B–Br bond cleavage in adsorbed BBr on Mo(110), leaving B* and Br*
functional: rev-vdW-DF2
remark: this method missed its lab check
ETS − EIS, with the adsorbed reactant as initial state: 0.07 eV

reaction Ru(acac)2(CO)2* → Ru(CH3C(O)CHC(CH2)O)(acac)(CO)2* + H* on Ru(10-15), acac: acetylacetonate
functional: rev-vdW-DF2
remark: this method missed its lab check
ETS − EIS, with the adsorbed reactant as initial state: 0.26 eV
Ea,app (from the gas-phase reactant): -3.11 eV

fragmentation of Si(CH₃)₂(OC(CH₃)(CHC(CH₃)(O))) adsorbed on Ir(111) into the surface species Si(CH₃)₂ and 2,4-pentanedionate, acac: acetylacetonate
functional: RPBE//rev-vdW-DF2
ETS − EIS, with the adsorbed reactant as initial state: 0.68 eV

the reaction CHCHC* → CHC* + CH* on Rh(111)
functional: RPBE//rev-vdW-DF2
ETS − EIS, with the adsorbed reactant as initial state: 1.18 eV